Simulation summary

At the r2SCAN+rVV10 level, BaSrTeSe (R3m) (at 300 K) shows a lattice thermal conductivity (a) of 5.0 W/(m K), a lattice thermal conductivity (b) of 5.0 W/(m K) and a lattice thermal conductivity (c) of 5.6 W/(m K).
At the r2SCAN+rVV10 and r2SCAN level, BiInS3 (Ama2) shows a strongest infrared line of 146 cm-1, a strongest infrared line's intensity of 602 km/mol, a total infrared intensity of 2495 km/mol and a highest polar longitudinal frequency of 299 cm-1.
According to r2SCAN+U, MnGa2F6 (C2/c) has an isochoric specific heat at 298 K of 0.620 J/(g K).
According to r2SCAN, C54 Si2Ti has a thermal pressure at 300 K (a) of 4.1 MPa/K, a thermal pressure at 300 K (b) of 3.9 MPa/K and a thermal pressure at 300 K (c) of 4.4 MPa/K.
According to r2SCAN, α-B3O6Pr (at 300 kelvin) has a frequency below which heat is carried (50%) of 85 cm-1 and a frequency below which heat is carried (90%) of 600 cm-1.
According to r2SCAN, K2O6Si2Zn (C2221, no. 20) has a vibrational free energy (50 K) of 76 meV/atom, a vibrational free energy (100 K) of 74 meV/atom, a vibrational free energy (200 K) of 63 meV/atom, a vibrational free energy (298 K) of 45 meV/atom, a vibrational free energy (600 K) of -44 meV/atom and a vibrational free energy (1000 K) of -216 meV/atom.
According to r2SCAN, Cd4MgO5 (I-4, no. 82) has a vibrational free energy (50 K) of 52 meV/atom, a vibrational free energy (100 K) of 49 meV/atom, a vibrational free energy (200 K) of 34 meV/atom, a vibrational free energy (298 K) of 11 meV/atom, a vibrational free energy (600 K) of -97 meV/atom and a vibrational free energy (1000 K) of -299 meV/atom.
According to HSE06 with spin–orbit coupling, free carriers (electrons) in FeOCl-type INZr has a Seebeck coefficient at 300 K (doping 1e+18 per cm³) of -474 μV/K, a Seebeck coefficient at 300 K (doping 1e+19 per cm³) of -276 μV/K and a Seebeck coefficient at 300 K (doping 1e+20 per cm³) of -87 μV/K.
According to r2SCAN+rVV10 and r2SCAN, BiSnBS4 (P21) (remark: signs depend on the cell's orientation) has a piezoelectric strain coefficient (d14) of 1.1 pC/N, a piezoelectric strain coefficient (d16) of -7.4 pC/N, a piezoelectric strain coefficient (d21) of -7.4 pC/N, a piezoelectric strain coefficient (d22) of 3.1 pC/N, a piezoelectric strain coefficient (d23) of -2.2 pC/N and a piezoelectric strain coefficient (d25) of 26.7 pC/N.
According to r2SCAN+U, BaCuF7Fe (Cc, no. 9) has a mean on site force constant (Ba) of 81 N/m, a mean on site force constant (Cu) of 214 N/m, a mean on site force constant (Fe) of 340 N/m and a mean on site force constant (F) of 110 N/m.
At the r2SCAN level, CaO6SnTi2 (Amm2, no. 38) (at 600 kelvin) shows a lattice thermal conductivity (a) of 3.8 W/(m K), a lattice thermal conductivity (b) of 3.2 W/(m K) and a lattice thermal conductivity (c) of 2.1 W/(m K).
At the r2SCAN level, Ca3S2Se (Immm, no. 71) shows a highest polar longitudinal frequency of 329 cm-1.
At the r2SCAN with spin–orbit coupling level, Ag5BiF8 (I-4m2, no. 119) (remark: The holes are so heavy that they may hop rather than move in bands, which the calculation assumes) shows a undoped Seebeck coefficient (a, 900 K) of -874 μV/K and a undoped Seebeck coefficient (c, 900 K) of -609 μV/K.
According to r2SCAN+U, F3ORbV (Pbam, no. 55) has a vibrational free energy (50 K) of 52 meV/atom, a vibrational free energy (100 K) of 49 meV/atom, a vibrational free energy (200 K) of 33 meV/atom, a vibrational free energy (298 K) of 9 meV/atom, a vibrational free energy (600 K) of -105 meV/atom and a vibrational free energy (1000 K) of -313 meV/atom.
At the HSE06 with spin–orbit coupling level, CsAuTe (Pmma) shows a undoped conductivity over relaxation time (a, 900 K) of 0.00036 ×10¹⁸ per Ω m s, a undoped conductivity over relaxation time (b, 900 K) of 0.00012 ×10¹⁸ per Ω m s and a undoped conductivity over relaxation time (c, 900 K) of 8.5e-05 ×10¹⁸ per Ω m s.
At the r2SCAN level, Ca6IrSr2 (Fm-3m, no. 225) shows a phonon-limited resistivity at 300 K of 26.0 μΩ cm.